Compound  System  Method  Remark  Lowest-formation-energy charge state with the Fermi level at the valence band edge of amorphous InGaZn4O7 [e]  Defect charge state with the Fermi level at the conduction band edge of amorphous InGaZn4O7 [e]
near-interfacial Cu_i defect in an a-Al2O3/a-InGaZn4O7 stack  z = 1.8 Å into a-Al2O3 (z = 0 at interface 1), nearest bonded atoms 4 O at q = +3 and 4 O at q = +1  HISS  one site in one model; shallow levels aren't counted  3  1
zinc substituting for hafnium near the interface of amorphous HfO2 on amorphous InGaZn4O7  at a depth of 2.5 Å in amorphous HfO2 from interface 1, 7-fold coordinated by O  HISS  one site in one model; shallow levels aren't counted  2  -2